Calculated properties

DFT-HSE06 gives monoclinic ordered Mg4SnSe2.5S0.5Te2 (space group Pm) (remark: doubtful: it includes the strain energy of another functional's geometry) an energy relative to the composition-weighted average of Mg4SnS3Te2 and Mg4SnSe3Te2 in their R3m forms of 1.040 meV/atom. r2SCAN+rVV10 predicts that neutral Pt_{Fe} (site 3 of 3) in cubic PtCoFe14 (space group Pm-3m) (calculated in a cell of 32 atoms) has a density of states N(E) averaged over approximately E_F ± 0.4 eV of 0.486 states/eV per atom, a spin polarization near the Fermi level of -45.34 %, a net μ_spin per cell of 78.56 μB and a maximum site-projected spin moment of 2.944 μB. PET-MAD-S 1.6 (machine-learned potential) gives LaZrCu (space group Cmcm) a K_0 of 59 GPa. SevenNet-0 (machine-learned potential) gives CsPSSe2 (space group Immm) an E_f of -0.63 eV/atom. MACE-MPA-0 (machine-learned potential) predicts that monoclinic Co3FeLa2As2N2 (space group Cm) has a transverse wave speed c_T in a polycrystalline solid of 2.696 km s⁻¹ and an elastic-constant Debye temperature T_D of 369.4 K. DFT-PBEsol gives a neutral Ti vacancy (site 3 of 3) in Ti5Ta3C4 (space group R3m) (24-atom cell, from the pure elements) an E_form of 4.82 eV. DFT-r2SCAN gives neutral V_{Mo} in rhombohedral Co5Mo (space group R-3c) (calculated in a cell of 36 atoms) a density of states N(E) averaged over approximately E_F ± 0.4 eV of 0.982 states/eV per atom, a spin polarization near the Fermi level of -48.23 %, a net μ_spin per cell of 46.05 μB and a maximum site-projected spin moment of 1.948 μB. optB88-vdW predicts that the (110) surface of BaScZn2 (space group P4/mmm) (5.0 Å film) has a density of states N(E) averaged over approximately E_F ± 0.2 eV of 0.965 states/eV per atom. SevenNet-l3i5 (machine-learned potential) gives monoclinic CrTiHf3N4 (space group Cm) a G_VRH of 89.45 GPa, a VRH-averaged elastic modulus E of 231.4 GPa, a highest Γ-point phonon frequency of the simulation cell of 565.3 cm-1, an energy relative to the composition-weighted average of Ti4CrN4 and Hf4CrN4 in their I4/m forms of 4.460 meV/atom, a polycrystalline Poisson's ratio ν (Hill average) of 0.293 and an isotropic aggregate V_P of 5.335 km s⁻¹. DFT-r2SCAN gives a monoclinic SnPbSSe(010) slab (space group Cm) (film thickness 6.3 Å) an E_surf of 0.44 J/m². DFT-PBEsol gives orthorhombic Ga2Ag3Au8 (space group Cmmm) a density of states N(E) averaged over approximately E_F ± 0.4 eV of 0.298 states/eV per atom, a G_VRH of 23.82 GPa, a VRH-averaged elastic modulus E of 67.05 GPa, a polycrystalline Poisson's ratio ν (Hill average) of 0.407, an isotropic aggregate V_P of 3.274 km s⁻¹ and a transverse wave speed c_T in a polycrystalline solid of 1.293 km s⁻¹. DFT-PBEsol predicts that UAs2 (space group Pnma) has a density of states N(E) averaged over approximately E_F ± 0.4 eV of 1.877 states/eV per atom, a spin polarization near the Fermi level of 76.75 % and a maximum site-projected spin moment of 1.710 μB. As measured, UAs2 (P4/nmm) has an ordered moment of 1.61 μB (for U, neutron diffraction).